{"formula": "Si(111) surface with each topmost Si atom bonded to one H atom", "case": "etch step H2O2(g) → H2O (near the surface, with no covalent bond to it) + O (on a further Si and a further H), with the surface's Si-H parted (the first reaction of H2O2 near the Si-Si back bond of (*Si)Si(OH)3; once the site has reacted with 2 H2O), A_cell = 1.15 nm²", "xc": "HSE06-D3(BJ)//r2SCAN+rVV10", "remark": "not checked against measurements", "adsorption energy of the pre-reaction complex (negative if exothermic) [eV]": -0.57, "energy change on forming the product from the separated reactants [eV]": -4.84}
{"formula": "α-cristobalite SiO2(101) with 4.9 single silanols per nm²", "case": "reaction O-SiMe3* + Al2Me6 → O-Al2Me5* + SiMe4 (inhibitor's displacement; following O-H* + SiMe3(NMe2) → O-SiMe3* + HNMe2; the grafted Si is bonded to one O of the surface), 1.63 nm² cell", "xc": "ωB97M-V//r2SCAN+rVV10", "remark": "not checked against measurements", "precursor-state adsorption energy before reaction (negative = bound) [eV]": -0.85, "E(separated products) − E(separated reactants) [eV]": -0.48, "energy of the separated products relative to the separated reactants, at the best site found [eV]": -0.78, "energy of the adsorbed products relative to the separated reactants, before desorption [eV]": -1.03, "desorption energy of the gaseous product [eV]": 0.55}
{"formula": "Si0.5Ge0.5(100)-(2×1) with its dimer atoms each bearing one H", "case": "etch step (*Si)2(*SiH)GeF + HF(g) → (*Si)2GeF2 + *SiH2 (HF breaking the Ge-Si dimer bond), 1.22 nm² cell, Ge site starting with one 1.76 Å bond to F and 2.40, 2.41 and 2.45 Å bonds to Si", "xc": "RPBE//r2SCAN+rVV10", "remark": "not checked against measurements; one random arrangement of the alloy", "adsorption energy of the unreacted molecule (negative = exothermic) [eV]": -0.17, "energy of the product relative to the separated reactants [eV]": -0.23}